GGA-PBEsol run on Al4Pd (space group Ccce, No. 68) (remark: doubtful) finished: electronic density of states near the Fermi level (within about 0.2 eV) = 0.369 states/eV per atom